Q: What does DFT (PBEsol) give for BaPbHf2O6 (P4/mmm) (+0.8% biaxial strain parallel to (001)) (remark: doubtful)?
A: The reciprocal of the direction-averaged inverse hole effective mass is 1.465 m_0.